Calculated properties

tetragonal Al4Ca in I4/mmm, aluminum vacancy neighboring an oxygen interstitial (V_Al–O_i), vacancy on the 4e Al site, in a hole beside the vacant site / RPBE (remark: not checked against measurements) / formation energy relative to that of O's most stable site (extreme Al-rich limit, where a native defect costs no energy) 0.40 eV / formation energy relative to that of O's most stable site (extreme Ca-rich limit, where a native defect costs no energy) 0.05 eV / formation energy relative to that of O's most stable site (chemical potentials midway between their two extremes) 0.08 eV
hexagonal Al5W in P6_322, aluminum vacancy neighboring an oxygen interstitial (V_Al–O_i), vacancy on the 2d Al site, in a hole beside the vacant site / r²SCAN (remark: not checked against measurements; probably only metastable against splitting into two defects) / formation energy relative to that of O's most stable site (extreme Al-rich limit, where a native defect costs no energy) 3.11 eV / formation energy relative to that of O's most stable site (extreme W-rich limit, where a native defect costs no energy) 2.58 eV / formation energy relative to that of O's most stable site (chemical potentials midway between their two extremes) 2.85 eV